DFT results

r2SCAN+rVV10 gives rhombohedral yttrium indium chloride (YIn₃Cl₆) (R3̄) a magnetic moment of 0.00 μB/atom. r2SCAN+U gives tetragonal beryllium vanadium oxide (BeV₂O₄) (I4₁/a) a magnetic moment of 0.00 μB/atom. r2SCAN meta-GGA gives orthorhombic scandium nickel antimonide (Sc₄NiSb₄) (Immm) a magnetic moment of 0.00 μB/atom. r2SCAN+rVV10 gives trigonal Cr₂CCl₂ (P3̄m1) a magnetic moment of 0.00 μB/atom. r2SCAN meta-GGA gives tetragonal lithium copper germanide (LiCuGe) (I4mm) a magnetic moment of 0.00 μB/atom. r2SCAN meta-GGA predicts that tetragonal copper tin sulfide (Cu₄SnS₅) (I4̄m2) has a magnetic moment of 0.00 μB/atom. rev-vdW-DF2 gives rhombohedral TlSO₃F (R3̄m) a magnetic moment of 0.00 μB/atom. r2SCAN+rVV10 predicts that KAgS (P63/mmc) has a magnetic moment of 0.00 μB/atom. DFT (PBE) predicts that cubic Li₇Al intermetallic (Fm3̄m) has a magnetic moment of 0.00 μB/atom. DFT (PBE) gives Nb₅Si₃C Nowotny phase a magnetic moment of 0.00 μB/atom. r2SCAN meta-GGA predicts that cubic sodium vanadium oxide (NaV₇O₈) (Fm3̄m) has a magnetic moment of 0.00 μB/atom. r2SCAN meta-GGA predicts that tetragonal gallium aluminum telluride (GaAlTe₂) (I4/mcm) has a magnetic moment of 0.00 μB/atom. r2SCAN meta-GGA gives YNiGa (P-62m) a magnetic moment of 0.00 μB/atom. r2SCAN meta-GGA predicts that tetragonal cesium copper hydride (CsCuH₄) (I4/mcm) has a magnetic moment of 0.00 μB/atom. r2SCAN meta-GGA predicts that trigonal titanium hydride (TiH) (P3̄m1) has a magnetic moment of 0.00 μB/atom. r2SCAN+U predicts that trigonal manganese palladium fluoride (MnPd₂F₆) (P312) has a magnetic moment of 0.00 μB/atom. r2SCAN meta-GGA predicts that tetragonal Y₅Pt₃Hg₂Pb₅ intermetallic (I4̄m2) has a magnetic moment of 0.00 μB/atom. HSE06 hybrid DFT predicts that monoclinic rubidium lithium tin oxide (Rb₂Li₂SnO₄) (C2/m) has a magnetic moment of 0.00 μB/atom. r2SCAN+U gives orthorhombic magnesium cobalt oxide (MgCoO₂) (Pna2₁) a magnetic moment of 0.00 μB/atom. DFT-LDA predicts that hexagonal Li₃Ba₂Mg intermetallic (P6₃/mmc) has a magnetic moment of 0.00 μB/atom. HSEsol predicts that monoclinic barium mercury tungsten oxide (Ba₂HgWO₆) (C2) has a magnetic moment of 0.00 μB/atom. r2SCAN+U predicts that trigonal Mg₄Ni₃O₇H₂F₂ (P3m1) has a magnetic moment of 0.00 μB/atom. r2SCAN+rVV10 predicts that tetragonal potassium titanium manganese arsenide (K₄TiMn₂As₄) (I4̄2m) has a magnetic moment of 0.00 μB/atom. r2SCAN meta-GGA predicts that orthorhombic KB₂H₇ (Pnn2) has a magnetic moment of 0.00 μB/atom.